{"compound": "Si (Fd-3m) with Ti on 0.781% of the Si sites (3.9×10²⁰ cm⁻³)", "system": "periodic array of neutral dopants, at the undoped r2SCAN lattice, no spin-orbit coupling", "method": "HSE06 on r2SCAN geometries", "remark": "not checked against measurements", "average energy of the resonant Ti d level in the conduction band (VBM = 0) [eV]": 1.81, "lower edge of the Ti d level in the conduction band relative to the VBM [eV]": 1.20, "Ti d-level top in the CB (relative to VBM) [eV]": 2.25, "occupancy of the Ti d level in the conduction band [%]": 0.0, "fraction of the conduction-band Ti d level localized on Ti [%]": 47}